DFT (r2SCAN) run on Ca2CuAuN (P21/m) finished: quadrupole coupling size (N) = 1.21 MHz, highest NQR line (N) = 0.997 MHz
DFT (r2SCAN) run on Y₆As₂PS₃ (C2/m, monoclinic) finished: resistivity times mean free path along worst axis = 20.9 ×10⁻¹⁶ Ω m²
DFT (r2SCAN) run on Ca2Pt6ZnB (R-3m) finished: interband ε2 (3 eV) = 13, interband ε2 (5 eV) = 5.5
r2SCAN+rVV10 run on FeVSe₄ (P2₁/m, monoclinic) finished: nearest neighbours (Fe–Se) = 2.39 Å, nearest neighbours (V–Se) = 2.47 Å
DFT (r2SCAN) run on Hf5MoN6 (C2/m) finished: states at the Fermi level per eV per atom of its element (Hf 5d) = 0.56, states at the Fermi level per eV per atom of its element (Mo 4d) = 0.70, states at the Fermi level per eV per atom of its element (N 2p) = 0.12
DFT (r2SCAN) run on SrBiF₇ (P2₁/m, monoclinic) finished: gap slope with pressure = 19.4 meV/GPa, calculated gap slope with log volume = -1.01 eV, calculated least direct gap slope with log volume = -1.01 eV, hydrostatic bulk modulus = 51.7 GPa
r2SCAN+rVV10 run on C₂₂H₃₂N₂NiO₁₀ (P1, triclinic) finished: other spins edge below the valence band top = 0.10 eV, other spins edge above the conduction band bottom = 0.88 eV
r2SCAN+U run on LaFeO₄ (I4₁/amd, tetragonal) finished: volume = 15.0 Å³ per atom
DFT (r2SCAN) run on Ba₂Sr₃Ag₄ (P2₁/c, monoclinic) finished: volume = 35.5 Å³ per atom
DFT (r2SCAN) run on Sr₃Mg₇Pd₄ (C2/m, monoclinic) finished: reflectance (450 nm) = 61 %, reflectance (550 nm) = 73 %, reflectance (633 nm) = 76 %, reflectance (650 nm) = 76 %
DFT (r2SCAN) run on Au6Zn12Sn (R-3m) finished: electrons per atom (filled shells, Sn 5p) = 3.2, band centre from the Fermi level (filled shells, Sn 5p) = -3.00 eV
DFT (r2SCAN) run on Ca₃LaTl₄ (R-3m, rhombohedral) finished: unscreened plasma energy of free electrons = 4.76 eV, least unscreened plasma energy over polarisations = 4.71 eV, lowest plasmon = 10.51 eV, plasmonic quality −ε1/ε2 at 633 nm = 0.66, sunlight absorbed by an opaque piece = 33 %, daylight through a 10 nm film = 32 %